DFT results

amorphous InGaZnO4 of low density (5.53 g/cm³), H atom (neighbours Ga at 1.63 Å (which has 3 O), Zn at 1.76 Å (4 O); nearest O at 2.48 and 2.71 Å) at an O vacancy holding one H (charge +1; as H on metal; the missing O was bonded to 1 Ga and 2 Zn; nearest metals Zn at 2.1 Å, Ga at 2.2 Å, Zn at 2.5 Å, Zn at 3.3 Å and Ga at 3.8 Å) by HSE06 on r2SCAN geometries (remark: such values missed their lab check, which had only other elements; a learned potential made the glass; includes a lasting rearrangement of the glass) => quadrupole coupling C_Q of ²H 0.079 MHz, field-gradient asymmetry η 0.27
amorphous SiO2 surface bearing 4.1 OH groups per nm², reaction OH* + HCOOH → O2CH* + H2O, 1.45 nm² surface unit cell, gas-phase pressure of 10 Pa by transition-state theory on rev-vdW-DF2//r2SCAN+rVV10 (remark: this method missed its lab check on sticking probabilities; a higher saddle may lie on the way; an unconfirmed saddle; one patch of a glass that a learned potential made; other bonds change too; the slab has a lower form; with estimated vibrations) => Arrhenius activation energy of the reaction from the adsorbed state (250 °C) 0.90 eV, log10 of the rate constant of the reaction from the adsorbed state in s⁻¹ (250 °C) 3.2, log10 of the reverse rate constant in s⁻¹ (250 °C) 6.8, log10 of the reaction probability per collision (250 °C) -7.0
chlorinated monoclinic HfO2(-111), with 2.3 terminal Cl and 6.9 bridging Cl per nm², butanethiol adsorbed, 1.31 nm² cell, gas at 10 Pa by transition-state theory on rev-vdW-DF2//r2SCAN+rVV10 (remark: not checked against measurements; includes the strain of a crowded layer) => log10 of the equilibrium fractional coverage by the intact molecule, ignoring reactions (250 °C) -9.0
CH2CC* → CHCC* + H* on W(110) by harmonic transition-state theory on rev-vdW-DF2 (remark: this method missed its lab check on barriers) => log10 of the forward rate constant in s⁻¹ (200 °C) 6.0, log10 of the forward rate constant in s⁻¹ (300 °C) 7.3, log10 of the forward rate constant in s⁻¹ (400 °C) 8.1, log10 of the backward rate constant in s⁻¹ (300 °C, per site at unit coverages) 3.8
Si(111), with one H on each top Si atom, etch step (*Si)Si(OH)3 + H2O(g) + H2O(g) → *SiH + H2O(g) + Si(OH)4(g) (H2O breaking the last Si-Si back bond, with a second H2O as the proton's relay; once the site has reacted with 2 H2O), 1.15 nm² cell by rev-vdW-DF2//r2SCAN+rVV10 (remark: not checked against measurements; may include the relief of strain in an etched pit) => reaction energy (from the separated reactants to the separated products) -1.20 eV, reaction energy (from the separated reactants to the adsorbed products, before desorption) -1.98 eV, desorption energy of both gaseous products 0.78 eV
Ru(acac)(CO)2* → Ru(CO)2* + acac* on Ru(10-15), acac: acetylacetonate by r2SCAN+rVV10//rev-vdW-DF2 (remark: the same calculation in rev-vdW-DF2 missed its lab check; the barrier may be far too high, as the path may not begin at the reactant's lowest pose; DFT didn't follow the whole path) => activation barrier from the adsorbed reactant 0.92 eV
reaction SiCl* + H* → HCl* + Si* on Si-terminated C49-TiSi2(021) (axes a < c < b) by harmonic transition-state theory on RPBE//rev-vdW-DF2 => log10 of the forward rate constant in s⁻¹ (200 °C, per site at unit coverages) -4.2, log10 of the forward rate constant in s⁻¹ (300 °C, per site at unit coverages) -1.1, log10 of the forward rate constant in s⁻¹ (400 °C, per site at unit coverages) 1.0, log10 of the backward rate constant in s⁻¹ (300 °C, per site at unit coverages) 9.4
Br adlayer on the Mo(321) surface, 1.11 nm² surface supercell by optB88-vdW//rev-vdW-DF2 => mean formation energy per adsorbate (0.9 per nm², against Br2(g)) -3.02 eV, mean formation energy per adsorbate (2.7 per nm², against Br2(g)) -3.08 eV, mean formation energy per adsorbate (4.5 per nm², against Br2(g)) -2.91 eV, mean formation energy per adsorbate (5.4 per nm², against Br2(g)) -2.87 eV, mean formation energy per adsorbate (6.3 per nm², against Br2(g)) -2.77 eV, mean formation energy per adsorbate (7.2 per nm², against Br2(g)) -2.67 eV
Cu1 P1 Zr4 (space group P4/mcc), relaxed using the r2SCAN functional by LAK => mean Fermi velocity 3.45 ×10⁵ m/s
SiO2 on Si(001) under 1.5% biaxial tension, O atom (bonded to 2 Si at 1.61 to 1.62 Å with an angle of 157°; 4.6 Å into the amorphous SiO2 from the interface) in a stack by r2SCAN ΔSCF on HSE06 geometries (remark: atoms' shifts narrowly missed their lab check; one small model of the interface) => core-level O 1s binding-energy shift (relative to the mean line inside the amorphous SiO2) 0.12 eV